formula; symmetry; case; theory; remark; result; experimental value
SO2; P21; at 1.5 GPa; HSE06+D3; -; "lattice parameter a 3.882 angstrom; b 4.258 angstrom; c-axis length 6.206 angstrom; volumetric mass density 2.122 g/cc; mean nearest-neighbour distance 1.423 angstrom; minimum first-shell distance around O 1.423 angstrom"; SO2 (phase not stated) at ambient pressure: density = 1.928 g/cm³ (82 K)
ZrTaGa; Imma; -; DFT-PBEsol; -; "density of states within about 0.2 eV of the Fermi energy 0.765 states/eV per atom; G_VRH 78.73 GPa; isotropic Young's modulus in the Voigt–Reuss–Hill (VRH) scheme 200.4 GPa; ħω_p (directional average) 3.589 eV; directionally averaged resistivity–mean free path product 13.89 10⁻¹⁶ Ω m²; polycrystalline Poisson's ratio ν (Hill average) 0.273"; -
HfTi2SnC4; P3m1; -; DFT-PBEsol; doubtful: two programs disagree under PBEsol; mh* (harmonic average over directions) 0.471 m_0; -
Cu2HgSiSeTe3; Cm; uniaxial strain ∥ [100]: -1.2%; PET-OMAD-S (machine-learned potential); -; volume per atom 26.0 Å3/atom; -
In2Al2P3As; P3m1; -; GFN1-xTB (tight binding); -; volume per atom 23.7 Å3/atom; -
Zn3S2Se; P-4m2; -; DFT (r2SCAN); without LO-TO splitting; maximum zone-center phonon frequency (no LO-TO splitting) 329 cm⁻¹; -
CaZn2GaAl; Imm2; -; DFT-PBEsol; -; room-temperature resistivity 11.8 μΩ-cm; -
Ti3InN; Pm-3m; uniaxial strain ∥ [001]: +4.5%; AM05; without LO-TO splitting; maximum zone-center phonon frequency (no LO-TO splitting) 635 cm⁻¹; -